First-principles data

Within MACE-MPA-0+D3(BJ) (machine-learned potential), tetragonal lutetium niobium oxide LuNbO4 in P-4m2 (remark: without LO-TO splitting) is found to have a highest-frequency Γ mode without LO–TO splitting of 647 1/cm. Within PBE, monoclinic iridium platinum nickel silicide IrPtNi2Si4 in Pm (+2% biaxial strain parallel to (100)) is found to have a V/N of 14.0 Å³ per atom. maricite-type AgMnVO4 was studied in r2SCAN, where its calculated band gap on the k-point mesh, which may exceed the true gap (0 if below 0.1 eV) equals 1.79 eV. orthorhombic FePtPdNi intermetallic in Cmmm (-0.75% biaxial strain parallel to (001)) was studied in EAM (force field), where its V/N equals 12.8 Å³ per atom.